According to DFT-PBEsol, the (100) surface of Ga2AlSbAs2 in I-4m2 (4.1 Å film) has a conduction band minimum below the vacuum level of 3.94 eV.
At the WC level, a (11-20) surface slab of Al2CTe (about 7 Å thick (on the ordered crystal's own axes), with Se for the outermost Te) shows a conduction band minimum below the vacuum level of 4.07 eV.
According to DFT-PBE, a (11-20) film of ZnSe (about 8 Å thick, with Te for the outermost Se) has a conduction band minimum below the vacuum level of 3.42 eV.
According to SCAN, the orthorhombic Ga2AlP3(100) surface in No. 44 (7.7 Å film) has a conduction band minimum below the vacuum level of 4.24 eV.
According to HSE06@PBE, a nanosheet of orthorhombic SiP in No. 36 (2 layers) has a conduction band minimum below the vacuum level of 3.68 eV.
According to DFT-PBE, the hexagonal Sr3CrN3(0001) surface in No. 176 (5.3 Å film) (remark: doubtful) has a conduction band minimum below the vacuum level of 1.87 eV.
At the DFT-PBEsol level, the trigonal SnSi2Ge3(11-20) surface in No. 156 (8.1 Å film, hydrogen-capped) shows a conduction band minimum below the vacuum level of 3.41 eV.
At the DFT (LDA) level, a nanosheet of GaSe shows a conduction band minimum below the vacuum level of 3.95 eV.